formula & symmetry & system & functional & remark & result \\
\hline
IrSi & Pnma & S migration by the interstitial mechanism, on the way S takes a site of Si and pushes that atom out & r2SCAN & not checked against measurements & migration barrier for diffusion in three dimensions (without zero-point energy) 1.89 eV; migration barrier for diffusion in three dimensions (with zero-point energy) 1.86 eV \\
AuAl2 & Fm-3m & He migration by the interstitial mechanism, on the way He takes a site of Al and pushes that atom out & r2SCAN & not checked against measurements & migration barrier for diffusion in three dimensions (without zero-point energy) 2.32 eV; migration barrier for diffusion in three dimensions (with zero-point energy) 2.30 eV \\
NbSi2 & P6_222 & B interstitial migration & RPBE on rescaled r2SCAN geometries & not checked against measurements & migration barrier for diffusion in three dimensions (without zero-point energy) 2.24 eV; migration barrier for diffusion in three dimensions (with zero-point energy from r2SCAN) 2.22 eV \\
TaN & P-62m & C migration by the interstitial mechanism, at rest C takes a site of N and pushes that atom out & PBEsol on rescaled r2SCAN geometries & not checked against measurements; the lowest interstitial has a host atom off its site, which may take a high barrier to reach; in the undisturbed crystal it would dissolve less, bind to vacancies much more strongly and perhaps move faster; a lower path may have been missed; reaching this path from the most stable site may cost more & migration barrier for diffusion in three dimensions (without zero-point energy) 4.85 eV; migration barrier for diffusion in three dimensions (with zero-point energy from r2SCAN) 4.83 eV \\